Simulation summary

Task: estimate the DFT-PBEsol result for Hf₂Ir₂Co₂GaAl (P4̄m2) (biaxial ε_∥ = -1.6%, (001) plane).
Answer: strain along the (001) plane normal 2.349 %

Task: estimate the DFT-PBEsol result for CoPt₂ (I4/mmm) (biaxial ε_∥ = +2%, (001) plane).
Answer: strain along the (001) plane normal -2.244 %

Q: What does DFT (r2SCAN) give for Sr₂Zn₃Ga₄Si (P4̄m2) (biaxial ε_∥ = +1.6%, (001) plane)?
A: The strain along the (001) plane normal is -1.050 %.

Q: What does DFT (r2SCAN) give for ZrNi₂Si₂ (I4/mmm) (biaxial ε_∥ = -1%, (001) plane)?
A: The strain along the (001) plane normal is 1.014 %.

Q: What does DFT (r2SCAN) give for Ba₂Au₄Zn₃Ga (P4̄m2) (biaxial ε_∥ = +1.5%, (001) plane)?
A: The strain along the (001) plane normal is -1.987 %.

Q: What does HSE06+D3 give for La₂PbI₂ (R3̄m) (biaxial ε_∥ = +1%, (001) plane)?
A: The strain along the (001) plane normal is -0.804 %.

Task: estimate the DFT (r2SCAN) result for VCoGe₂ (P4/nmm) (biaxial ε_∥ = +1%, (001) plane).
Answer: strain along the (001) plane normal -0.752 %

Task: estimate the DFT (r2SCAN) result for La₂InO₂ (I4/mmm) (biaxial ε_∥ = +1.6%, (001) plane).
Answer: strain along the (001) plane normal -3.887 %

Task: estimate the DFT-PBEsol result for CoNi₂Pd (P4/mmm) (biaxial ε_∥ = +2%, (001) plane).
Answer: strain along the (001) plane normal -2.601 %

Q: What does DFT (r2SCAN) give for PtZn₈ (I4/mmm) (biaxial ε_∥ = +1%, (001) plane)?
A: The strain along the (001) plane normal is -1.365 %.

Q: What does hybrid DFT (HSE06) give for tetragonal SrSnO₃ (biaxial ε_∥ = +3%, (001) plane)?
A: The strain along the (001) plane normal is -1.830 %.

Task: estimate the DFT (r2SCAN) result for BaCu₂SnGe (I4mm) (biaxial ε_∥ = +1.2%, (001) plane).
Answer: strain along the (001) plane normal -1.183 %